Calculations on the (100) surface of ScAgTe2 (P-42_1m, no. 113) (13.4 Å slab) with r2SCAN yield an E_surf of 0.41 J m⁻².